First-principles data

crystal; space group; case; method; remark; result
Hf1 O2; Pca21, no. 29; O-site F adjacent to O-site F (F_O–F_O), charge -1, spin 1/2, on the O site with 3 Hf at a mean 2.10 Å and the O site with 4 Hf at a mean 2.18 Å, about C1 symmetry, nucleus: Hf with 7 O at 2.03 to 2.27 Å, 5.87 Å from the atom with the most spin; HSE06; "hardly checked against measurements for such a metal; this charge is never the stable one; the electron may be partly the host's own; the orbital term is left out, and may be large; the isotropic part lacks core polarization"; "isotropic hyperfine coupling constant of ¹⁷⁷Hf 8.98 MHz; ¹⁷⁷Hf dipolar HFC A_dip (A∥ = A_iso + 2A_dip) 0.33 MHz"
α-cristobalite SiO2(101) with 4.9 single silanols per nm²; -; "N atom (in C10H26HfN3; bonded to H, C and Hf; accepting an H bond from O) of the adsorbed product of the step O-Hf(NEt2)3* → O-Hf(NHEt)(NEt2)2* + CH2=CH2 (earlier: Hf(NEt2)4 binds at O-H and loses NEt2 as HNEt2), coverage 0.61 per nm²"; r²SCAN ΔSCF on r²SCAN+rVV10 geometries; "not checked against measurements; the product may have lower forms"; "ΔBE N 1s vs. TDEAH(g), N bonded to 2 C and Hf 0.54 eV; initial-state part of the N 1s shift (relative to N bonded to 2 C and Hf in gaseous Hf(NEt2)4) 0.74 eV"
α-Al2O3; R-3c; C on O's site next to La on Al's site, charge -1, spin 1/2, about C1 symmetry, nucleus: Al with 5 O at 1.88 to 2.06 Å and 1 C at 1.89 Å, 1.89 Å from the atom with the most spin; HSE06; the isotropic part lacks core polarization; "a_iso(²⁷Al) -39.1 MHz; ²⁷Al anisotropic hyperfine constant b (A∥ = a + 2b) 1.86 MHz"
Ag at the (21-31) twin boundary in hcp Ru; -; one solute atom per 0.93 nm²; r²SCAN; "not checked against measurements; the host has moments that may be an artifact"; ΔE_seg,FS from substitutional bulk Ru, minimum-energy site on either fracture surface, negative if bound -2.58 eV
diamond cubic Si; Fd-3m, no. 227; substitutional Al atom adjacent to C at an interstitial site (Al_Si–C_i), spin-polarized, total moment 0 μB at charge state +1 and 1 μB at charge state 0, not the lowest-energy structure but a metastable one at charge state 0; HSE06; "it has rearranged away from the named sites; the same atoms are lower as another defect"; "(+1/0) defect level above the top of the valence band 0.58 eV; (+1/0) defect level below the bottom of the conduction band 0.57 eV"